Calculated properties

Compound, Symmetry, Case, Functional, Mean density of states in a window of roughly ±0.2 eV centred on E_F [states/eV per atom]
C11b NbSi2, I4/mmm, "(001) surface, 8.2 Å film", PBEsol, 0.373
Nb5Te4 (niobium telluride), No. 87, "(001) face, d_slab = 3.6 Å", r2SCAN, 0.517